Calculated properties

Compound  Case  Method  Remark  Result
SiO2 on biaxially strained Si0.75Ge0.25(001) (in-plane lattice constant of Si)  Si dangling bond (backed by two Si and one Ge, a centre of the Pb family) near the interface, 0.9 Å into the Si0.75Ge0.25 from interface 1, total charge 0, reaction: Si-H → bare Si + H in a nearby bond  DFT-HSE06  one path at one site in one model; more than one step, with one saddle converged; this method missed its lab check  ΔE‡ (forward) 2.57 eV
CH3 adsorbed on Al-terminated θ-CuAl2(001) precovered with 4.1 CH3 per nm²  1.46 nm² of surface per periodic cell  rev-vdW-DF2  this method missed its lab check on clean surfaces; the surface itself rearranges  adsorption energy, with more negative values meaning stronger binding -2.29 eV; adsorption energy penalty vs. the clean surface (positive = weaker binding) -0.02 eV
C54 TiSi2(001) with a flat, clean surface  primitive surface cell, with a the shortest axis and c the longest  DFT-r2SCAN  the bare face reconstructs in a wider cell  top interlayer relaxation Δd12 (negative = contraction) -0.6 %
zinc at the Σ13 (431)[-111] symmetric tilt boundary of body-centered cubic Mo  X_Mo substitutional at the GB, distance to GB plane 2.3 Å, one X atom per 1.01 nm²  DFT-r2SCAN  this method missed its lab check  ΔE_seg (bulk Mo substitutional reference, negative = exothermic segregation) -0.14 eV
the reaction Mo((CH3)3CN)2* → Mo((CH3)3CN)* + (CH3)3CN* on Si-terminated tetragonal MoSi2(112)  -  RPBE//rev-vdW-DF2  this method puts whole depositions too far uphill  ΔE_rxn (species adsorbed separately) -0.35 eV
H-terminated Si(111) (one H per top Si atom) with 7.8 H per nm² replaced by Br  simulation cell with a 1.15 nm² cross-section parallel to the surface  r2SCAN+rVV10  from a provisional projection  initial-state average ICOHP of the back bonds to Si left unbroken, for surface Si that gains 1 added Br neighbors -5.55 eV; mean ICOHP per intact Si–Si back bond in the modified surface, surface Si carrying 1 added Br -5.51 eV
pristine (110) facet of W  ordered monolayer of the phosphonic acid C11H25O4P (R-PO(OH)2 → RPO3H* + ½ H2, R = 11-hydroxyundecyl), 4.72 × 10¹⁴ molecules/cm², 1 per cell  optB88-vdW on rev-vdW-DF2 geometries  this kind of calculation missed its lab check; such changes were mostly too negative; noisy by about 0.05 eV  Φ_coated − Φ_uncoated -3.47 eV
reaction GeO(OH)(g) + e⁻ → Ge(OH)(g) + O⁻(g)  -  CCSD(T)//ωB97X-D3(BJ)  not checked against measurements  thermodynamic threshold (T = 0 K) 2.73 eV